DFT results

## tetragonal Sr3Fe2O4Cl2 (I4/mmm)
r2SCAN+U results
volume: 17 Å³/atom

## tetragonal BaCuTeF (P4/nmm)
r2SCAN+rVV10 results
density: 6.40 g/cm³
energy above competing phases: -13 meV/atom
cohesive energy: 4.60 eV/atom